Simulation summary

formula & symmetry & theory & volume [Å³ per atom] \\
\hline
Co4 Cr3 Fe1 & No. 25 & GGA-PBEsol & 10.2 \\